[rev-vdW-DF2] CH₃CHCH adsorbed on the Al/Ru-terminated RuAl(110) surface (remark: some starts fell apart, so it may be short-lived): net Bader charge of the adsorbate = -0.66 e, ΔΦ_ads at an area of 1.01 nm² per adsorbate = -0.32 eV, highest-frequency harmonic mode of the adsorbate = 3013 1/cm
[rev-vdW-DF2] CHOH on F-precovered Rh(111) (9.9 F/nm²), A = 1.01 nm²: net Bader charge of the adsorbate = 0.32 e, Δφ on adsorption = -0.36 eV, highest-frequency harmonic mode of the adsorbate = 2805 1/cm
[r2SCAN+rVV10] NF₃ adsorbed on amorphous HfO₂ with 6.7 F per nm², associative (non-dissociative) adsorption at 0.84 nm⁻² (remark: one small patch, and a learned potential made the glass; the surface is metastable, as it has a lower form; at best metastable, as a reacted form is lower in r2SCAN+rVV10): net Bader charge of the adsorbate = 0.00 e, vacuum level shift ΔE_vac due to adsorption = -0.16 eV
[rev-vdW-DF2] adsorbed N₂O on Mo(110) with preadsorbed CH₂CHCHCH₂ at 1.8 per nm², A = 1.12 nm² (remark: the layer rearranges into a higher form than its reference, and a lower one may exist; an adsorbed state may be short-lived; it may split as it lands; the layer has a lower arrangement that the search missed): net Bader charge of the adsorbate = -1.69 e, Δφ on adsorption = 0.29 eV, highest-frequency harmonic mode of the adsorbate = 980 1/cm
[rev-vdW-DF2] MeCp adsorbed on Ir(100): net Bader charge of the adsorbate = -0.11 e, ΔΦ_ads at an area of 1.19 nm² per adsorbate = -0.97 eV, highest-frequency harmonic mode of the adsorbate = 3103 1/cm
[rev-vdW-DF2] SiH₃N(CH₃)₂/CoSi₂(111) (Si termination, CO precoverage 3.6 nm⁻²), A = 1.12 nm²: net Bader charge of the adsorbate = 0.00 e, Δφ on adsorption = -0.99 eV, highest-frequency harmonic mode of the adsorbate = 3026 1/cm
[rev-vdW-DF2] SiH₃ on F-precovered Ru(0001) (11.8 F/nm²), A = 1.02 nm² (remark: an adsorbed state may be short-lived): net Bader charge of the adsorbate = 0.59 e, Δφ on adsorption = -0.14 eV, highest-frequency harmonic mode of the adsorbate = 2218 1/cm
[rev-vdW-DF2] MoBr adsorbed on Si-terminated Mo3Si(110) precovered with 17.7 Si per nm², 1.35 nm² cell (remark: the surface itself rearranges; an adsorbed state may be short-lived; the search may have missed a lower arrangement of the layer): net Bader charge of the adsorbate = 0.00 e, Δφ on adsorption = 0.28 eV, highest-frequency harmonic mode of the adsorbate = 256 1/cm